DFT results

a beta-molybdenum disilicide(0001) slab (11.0 Å film) was studied in GGA-PBEsol, where its specific surface energy equals 2.3 J/m^2.
Within r²SCAN, an orthorhombic ZrTiSi2(010) slab (Pmn2_1) (6.8 Å film) is found to have a specific surface energy of 2.5 J/m^2.
Within SevenNet-0 (machine-learned potential), the (111) surface of cubic BaF2 (Fm-3m) (14.5 Å film) is found to have a specific surface energy of 0.3 J/m^2. In experiments on it, the surface energy is 0.28 J/m² ((111) face, extrapolated to 0 K, cleavage or contact angle).
Within GGA-PBEsol, a rutile tin dioxide(001) slab (8.0 Å film) is found to have a specific surface energy of 2.1 J/m^2.
The (001) surface of RuIn3 (P42/mnm) (7.2 Å film) was studied in GGA-PBEsol, where its specific surface energy equals 1.5 J/m^2.
a monoclinic GeSiO4(001) slab (C2) (19.0 Å film) was studied in GGA-PBE (remark: doubtful: it includes the strain energy of another functional's geometry), where its specific surface energy equals 1.2 J/m^2.
The (010) surface of TiO2 (Pnma) (7.5 Å film) was studied in GGA-PBE, where its specific surface energy equals 0.4 J/m^2. Experiment gives TiO2 (rutile, P42/mnm) a mean surface energy of 2.2 J/m² (surface enthalpy).
Within LDA, a monoclinic TiTaSi4(100) slab (C2/m) (20.4 Å film) (remark: doubtful: it includes the strain energy of another functional's geometry) is found to have a specific surface energy of 1.9 J/m^2.
a CsCl-type RhIn(110) slab (Pm-3m) (6.8 Å film) was studied in MACE-MPA-0 (machine-learned potential), where its specific surface energy equals 1.1 J/m^2.
a tetragonal thallium indium ditelluride(100) slab (I4/mcm) (12.6 Å film) was studied in r²SCAN, where its specific surface energy equals 0.2 J/m^2.
Within rSCAN, the (001) surface plane of villiaumite (sodium fluoride) (11.7 Å film) (remark: doubtful: it includes the strain energy of another functional's geometry) is found to have a specific surface energy of 0.4 J/m^2.
Within GGA-PBE, a monoclinic Pb3Se2Te(010) slab (C2/m) (6.7 Å film) is found to have a specific surface energy of 0.4 J/m^2.
an orthorhombic GaAl2N3(100) slab (Cmc2_1) (14.1 Å film) was studied in GGA-PBE (remark: doubtful: it includes the strain energy of another functional's geometry), where its specific surface energy equals 2.3 J/m^2.
Within r²SCAN, a tetragonal titanium diantimonide(101) slab (I4/mcm) (4.3 Å film) (remark: doubtful: it includes the strain energy of another functional's geometry) is found to have a specific surface energy of 0.9 J/m^2.
an orthorhombic Ca2AgGa(010) slab (Amm2) (4.1 Å film) was studied in PET-OMat-S (machine-learned potential), where its specific surface energy equals 0.6 J/m^2.
a trigonal Mg2ZnO3(10-10) slab (P-3m1) (5.2 Å film) was studied in MACE-MPA-0 (machine-learned potential), where its specific surface energy equals 2.1 J/m^2.